DFT results

We ran BEEF-vdW on a (11-20)-oriented Ba2PtSi surface (R3m, no. 160) (8.6 Å thick layer) and found that its work function is 2.6 eV. When the (100) surface of YRh2Sn (I4/mmm) (8.9 Å film) is calculated with GGA-PBEsol, the work function is 3.7 eV. When a (100)-oriented KNa2CrO4 surface (I-42m, no. 121) (14.4 Å thick layer) is calculated with GGA-PBEsol, the work function is 3.3 eV. When a (010)-oriented Hf2TiN surface (Immm, no. 71) (10.2 Å thick layer) is calculated with HSE, the work function is 3.4 eV. We ran BEEF-vdW on a (0001)-oriented Ta2Co3Au2 surface (R-3m, no. 166) (13.3 Å thick layer) and found that its work function is 5.0 eV. When the (10-10) surface of Y3RhAl3Sn2 (P-62m) (12.4 Å film) is calculated with HSE, the work function is 3.4 eV. We ran vdW-DF3-opt1 on a (100) film of Co2N (about 8 Å thick, with Ir for the outermost Co) and found that its work function is 5.4 eV. When a (010)-oriented Y6C2N surface (C2/m, no. 12) (7.1 Å thick layer) is calculated with GGA-PBEsol, the work function is 2.9 eV. We ran r²SCAN on the (001) surface of Cu2In (Cmcm) (4.3 Å film) and found that its work function is 4.5 eV. When a (100)-oriented LaRu2SiAs surface (I4mm, no. 107) (8.4 Å thick layer) is calculated with HSE, the work function is 4.0 eV. When a (101)-oriented NbRh5In4 surface (P4/mmm, no. 123) (11.9 Å thick layer) is calculated with vdW-DF3-opt2, the work function is 4.3 eV. When a (10-10) film of YNi2Ge (about 10 Å thick (on the ordered crystal's own axes), with Co for the outermost Ni) is calculated with GGA-PBEsol, the work function is 3.6 eV. When the (100) surface of Mg3Hf2TaN6 (C2/m) (13.3 Å film) is calculated with r²SCAN, the work function is 2.1 eV. When the (001) surface of ScNiP (Pnma) (7.0 Å film) is calculated with WC, the work function is 2.4 eV. We ran r²SCAN on Cd substituting for In in a sheet of In2Si2P3Br3 (16.7% Cd) (remark: doubtful) and found that its work function is 6.0 eV. We ran HISS on a (110)-oriented Sc5As4S surface (I4/m, no. 87) (12.0 Å thick layer) and found that its work function is 3.7 eV.